{"formula": "substitutional Sb on one Al site 1.1 Å below the Al-terminated Al3Ta(110) surface", "case": "off-site relaxation of Sb", "xc": "RPBE on rescaled rev-vdW-DF2 geometries", "remark": "the same calculation in rev-vdW-DF2 missed its lab check on pure metals", "substitution energy (Sb taken from gaseous SbH3 minus 3/2 H2, Al returned to solid Al) [eV]": -0.22, "segregation energy (from the like site 4.0 Å deep, negative if this site is favored) [eV]": -1.16}
{"formula": "wurtzite Al0.75Sc0.25N doped with 8.33% Gd on the cation sites", "case": "stress-free, one Al32Sc12Gd4N48 SQS, homogeneous ferroelectric reversal along the path through the layered-hexagonal nonpolar reference", "xc": "r2SCAN+rVV10", "remark": "4f levels left out", "volume per cation site (at the transition state) [Å³]": 22.62, "c/a ratio (at the transition state)": 1.269, "calculated band gap (at the transition state) [eV]": 1.9}
{"formula": "an O vacancy in amorphous InGaZnO4 (cooled at 3 K/ps)", "case": "168-atom sample no. 7", "xc": "r2SCAN + transition-state theory", "remark": "a learned potential made the glass; not checked against measurements; the highest saddle's energy is only estimated", "log10 of the defect's diffusivity in cm²/s (at 100 °C, Fermi level at the conduction band minimum, with trapping at charge 0)": -19.6, "log10 of the defect's diffusivity in cm²/s (at 200 °C, Fermi level at the conduction band minimum, with trapping at charge 0)": -16.1, "log10 of the defect's diffusivity in cm²/s (at 300 °C, Fermi level at the conduction band minimum, with trapping at charge 0)": -13.9, "log10 of the defect's diffusivity in cm²/s (at 400 °C, Fermi level at the conduction band minimum, with trapping at charge 0)": -12.3}
{"formula": "4H-SiC", "sg": "P63mc", "case": "Cl on C's site, in its lowest form at each charge", "xc": "DD-r2SCAN", "remark": "its two charges lie on unlike sites or axes; not checked against measurements", "transition level above valence band (+3/+2) [eV]": 1.87, "pressure coefficient of the transition level's height above the valence band (+3/+2) [meV/GPa]": 7, "pressure coefficient of the transition level's depth below the conduction band (+3/+2) [meV/GPa]": -4}
{"formula": "gas-phase dissociative electron attachment e⁻ + Al(O)Me → AlO + CH3⁻", "xc": "CCSD(T)//ωB97X-D3(BJ)", "remark": "not checked against measurements", "thermochemical threshold energy at 0 K [eV]": 3.07}
{"formula": "bare ruthenium(0001)", "case": "reaction [C6H6N]* + Ru(dmbd)(CO)3 → [C6H6N]Ru(dmbd)(CO)2* + CO (Ru(dmbd)(CO)3 = tricarbonyl(2,3-dimethylbutadiene)ruthenium) at a full inhibitor layer of aniline (bound by aniline → C6H6N* + ½ H2; 1.9 per nm²), surface cell area 1.57 nm², p = 10 Pa", "xc": "transition-state theory on rev-vdW-DF2//r2SCAN+rVV10", "remark": "not checked against measurements; from a constrained structure, not a true saddle; with estimated vibrations", "log10 of the rate constant of the reaction from the adsorbed state in s⁻¹ (250 °C)": 6.3}
{"formula": "Pbcn HfO2 (011) slab in vacuum (7 cation layers)", "case": "indexed with a = 4.9 Å, b = 5.7 Å, c = 5.2 Å, no adsorbates", "xc": "r2SCAN+rVV10", "remark": "not checked against measurements", "spacing between cation layers 1 and 2 (counted from the surface, mean of both faces) [Å]": 1.564, "spacing between cation layers 2 and 3 (counted from the surface, mean of both faces) [Å]": 1.942, "spacing between cation layers 3 and 4 (counted from the surface, mean of both faces) [Å]": 1.954}
{"formula": "amorphous AlOF model", "case": "ligand transfer F* + AlCl(CH3)2 → Cl* + AlF(CH3)2, which hands Cl to a top Al atom (originally bonded to 4 F and 2 O), lateral cell area of 1.39 nm²", "xc": "transition-state theory on r2SCAN+rVV10", "remark": "this method missed its lab check on barriers; a higher saddle may lie on the way; a lower path may exist; one site of one small amorphous model; the barrier may be largely the molecule's release from another site; the products lie above the transition state; the starting site has a lower form", "log10 of the rate constant of crossing the barrier in s⁻¹ (from the adsorbed state, 150 °C)": -8.4, "log10 of the rate constant of crossing the barrier in s⁻¹ (from the adsorbed state, 250 °C)": -4.4, "log10 of the rate constant of crossing the barrier in s⁻¹ (from the adsorbed state, 350 °C)": -1.8}
{"formula": "Sr2TiO4 in the Ruddlesden-Popper structure", "case": "(001)-oriented film under -2% biaxial strain, space group I4/mmm, axes of the ideal Ruddlesden-Popper cell with a ≤ b", "xc": "PBEsol on r2SCAN+rVV10 geometries", "remark": "not checked against measurements", "mean Born effective charge of O along a [e]": -3.02, "mean Born effective charge of O along b [e]": -3.02, "mean Born effective charge of O along c [e]": -2.58}
{"formula": "non-crystalline In-Ga oxide of metal composition In:Ga = 1:1", "case": "In atom (bonded to 5 O; to 6 O without the defect; 2.50 Å from the defect) at an O vacancy (charge 0; the missing O was bonded to 3 In and 1 Ga; nearest metals Ga at 1.8 Å, In at 1.8 Å, In at 2.2 Å, In at 2.5 Å and Ga at 3.3 Å)", "xc": "LAK on r2SCAN geometries", "remark": "such values missed their lab check, which had only other elements; a learned potential made the glass", "quadrupole coupling C_Q of ¹¹⁵In [MHz]": -51}
{"formula": "bare W(100)", "case": "one impact of a neutral 15 eV He atom, incident along the normal, on a line that passes 0.93 Å from W at the top and 1.44 Å from W 1.5 Å below the top, slab at 0 K", "xc": "r2SCAN molecular dynamics", "remark": "not checked against measurements; one trajectory, not a mean", "number of the slab's bonds left broken": 0.00}
{"formula": "NTi", "sg": "No. 225", "case": "isolated [111] nanowire with a diameter of 0.94 nm, made, 54 atoms/cell, cell formula Ti27N27", "xc": "DFT-r2SCAN", "remark": "magnetic here, unlike the bulk, perhaps spuriously; functionals differ widely on its moments", "density of states at the Fermi level [states/(eV atom)]": 0.239}